Calculated properties

According to PBEsol+DMFT, Hf2Nb2B3 in C2/m has a computed band gap of 0.00 eV.
At the HSE06 level, Cu4Hg2SiGeS4Se4 in P1 (-1.6% biaxial strain in the (010) plane) shows a computed band gap of 1.13 eV.